DFT results

Compound	Symmetry	System	Functional	Result
La$_3$YO$_4$I$_4$	I4mm	-	MACE-MPA-0+D3(BJ) (machine-learned potential)	E$_{form}$ -3.09 eV atom⁻¹
Hg2PBr	R3m	(11-20) surface, 8.7 Å film	PBE	electron affinity 4.09 eV
DyLuZn$_{17}$	R3m	-	PET-OMat-S (machine-learned potential)	E$_{form}$ -0.22 eV atom⁻¹
Zn$_2$Sn$_3$O$_8$	P6$_3$mc	-	HSE06	calculated largest spacing between adjacent energy levels near the Fermi level 3.158 eV; calculated occupied-unoccupied gap 3.158 eV
Al$_3$GaAs$_4$	P$\bar{4}$3m	-	PBEsol	E$_{form}$ -0.40 eV atom⁻¹
TaSiC2	R3m	(11-20) surface, 6.4 Å film	r²SCAN	surface energy 1.93 J/m^2
YSc$_5$N$_6$(1 0 0) surface	C2/m	6.9 Å slab	PBE	electron affinity 3.48 eV
W3MoSi8	Cmmm	-	PBEsol	D(E) averaged from about 0.4 eV below to about 0.4 eV above E$_F$ 0.126 states/eV per atom; shear modulus (VRH average) 197.6 GPa; polycrystalline Young's modulus (Hill) 460.7 GPa; Poisson's ratio (Voigt–Reuss–Hill average) 0.166; longitudinal wave velocity of the polycrystalline aggregate 7.389 km/s; S-wave velocity of the polycrystalline material 4.676 km/s